## tetragonal Bi2 Cl1 O4 Tl1 (space group #123)
r2SCAN results
distance between the nearest bismuth and oxygen atoms: 2.22 Å
distance between the nearest thallium and oxygen atoms: 2.38 Å
distance between the nearest bismuth and chlorine atoms: 3.39 Å

## orthorhombic Co2 Ni1 Ti6 (space group #69)
r2SCAN results
distance between the nearest titanium and cobalt atoms: 2.59 Å
distance between the nearest titanium and nickel atoms: 2.60 Å

## tetragonal Bi1 Ni2 S1 (space group #122)
r2SCAN results
distance between the nearest nickel and sulfur atoms: 2.10 Å
distance between the nearest nickel and bismuth atoms: 2.71 Å

## K3InNp2S6 (space group C2/m)
r2SCAN+rVV10 results
distance between the nearest indium and sulfur atoms: 2.70 Å
distance between the nearest neptunium and sulfur atoms: 2.82 Å
distance between the nearest potassium and sulfur atoms: 3.15 Å

## orthorhombic Ga5 Ru6 Sc1 (space group #65)
r2SCAN results
distance between the nearest ruthenium and gallium atoms: 2.55 Å
distance between the nearest scandium and ruthenium atoms: 2.69 Å

## tetragonal Ga2 Mn5 Zn1 (space group #139)
r2SCAN results
distance between the nearest manganese and gallium atoms: 2.66 Å
shortest Mn–Mn distance: 2.67 Å
distance between the nearest manganese and zinc atoms: 2.67 Å

## rhombohedral B2 Ca1 O6 Te1 (space group #148)
r2SCAN results
distance between the nearest boron and oxygen atoms: 1.38 Å
distance between the nearest tellurium and oxygen atoms: 2.19 Å
distance between the nearest calcium and oxygen atoms: 2.37 Å

## MoCrB (space group Pnma)
r2SCAN results
distance between the nearest chromium and boron atoms: 2.15 Å
distance between the nearest molybdenum and boron atoms: 2.32 Å

## monoclinic Al1 In1 La2 O6 (space group #14)
r2SCAN results
distance between the nearest aluminum and oxygen atoms: 1.92 Å
distance between the nearest indium and oxygen atoms: 2.15 Å
distance between the nearest lanthanum and oxygen atoms: 2.40 Å

## triclinic Fe2 In1 O6 Sn1 (space group #1)
r2SCAN+U results
distance between the nearest iron and oxygen atoms: 1.98 Å
distance between the nearest tin and oxygen atoms: 2.04 Å
distance between the nearest indium and oxygen atoms: 2.10 Å

## cubic CsLiMoO4
r2SCAN results
distance between the nearest molybdenum and oxygen atoms: 1.76 Å
distance between the nearest lithium and oxygen atoms: 1.88 Å
distance between the nearest cesium and oxygen atoms: 3.50 Å

## hexagonal Au1 Si1 Y1 (space group #194)
r2SCAN results
distance between the nearest gold and silicon atoms: 2.45 Å
distance between the nearest yttrium and gold atoms: 3.16 Å

## monoclinic F6 Hf1 Sn1 (space group #12)
r2SCAN results
distance between the nearest hafnium and fluorine atoms: 2.00 Å
distance between the nearest tin and fluorine atoms: 2.40 Å

## trigonal Au2 Ga2 Sc1 Sr1 (space group #164)
r2SCAN results
distance between the nearest gold and gallium atoms: 2.59 Å
distance between the nearest scandium and gold atoms: 2.96 Å
distance between the nearest strontium and gallium atoms: 3.45 Å

## monoclinic Br4 Cu1 Mn1 (space group #3)
r2SCAN+U+rVV10 results
distance between the nearest copper and bromine atoms: 2.38 Å
distance between the nearest manganese and bromine atoms: 2.58 Å

## Y2PdGa10 (space group I4/mmm)
r2SCAN results
shortest Ga–Ga distance: 2.38 Å
distance between the nearest palladium and gallium atoms: 2.55 Å
distance between the nearest yttrium and gallium atoms: 3.17 Å

## cubic F6 Fr2 Ir1 Na1 (space group #225)
r2SCAN results
distance between the nearest iridium and fluorine atoms: 2.04 Å
distance between the nearest sodium and fluorine atoms: 2.41 Å
distance between the nearest francium and fluorine atoms: 3.15 Å

## tetragonal Ca1 Co4 Ga8 (space group #139)
r2SCAN results
distance between the nearest cobalt and gallium atoms: 2.49 Å
distance between the nearest calcium and gallium atoms: 2.88 Å

## hexagonal Al3 Hf2 Zr2 (space group #191)
r2SCAN results
shortest Zr–Zr distance: 2.55 Å
shortest Al–Al distance: 2.70 Å
distance between the nearest hafnium and aluminum atoms: 3.10 Å

## triclinic Cu1 P1 Se5 Ti1 (space group #2)
r2SCAN+rVV10 results
distance between the nearest phosphorus and selenium atoms: 2.12 Å
distance between the nearest copper and selenium atoms: 2.36 Å
distance between the nearest titanium and selenium atoms: 2.48 Å

## trigonal Ge1 O6 Te1 Yb1 (space group #149)
r2SCAN results
distance between the nearest germanium and oxygen atoms: 1.91 Å
distance between the nearest tellurium and oxygen atoms: 1.97 Å
distance between the nearest ytterbium and oxygen atoms: 2.36 Å

## tetragonal Au1 Ni1 Si2 Y1 (space group #119)
r2SCAN results
shortest Si–Si distance: 2.33 Å
distance between the nearest gold and silicon atoms: 2.43 Å
distance between the nearest nickel and silicon atoms: 2.43 Å
distance between the nearest yttrium and silicon atoms: 3.10 Å

## rhombohedral As1 O12 Sc6 (space group #148)
r2SCAN results
distance between the nearest arsenic and oxygen atoms: 1.84 Å
distance between the nearest scandium and oxygen atoms: 2.03 Å

## trigonal C1 Nb1 Se2 V1 (space group #156)
r2SCAN+rVV10 results
distance between the nearest vanadium and carbon atoms: 2.12 Å
distance between the nearest niobium and carbon atoms: 2.22 Å
distance between the nearest vanadium and selenium atoms: 2.51 Å
distance between the nearest niobium and selenium atoms: 2.61 Å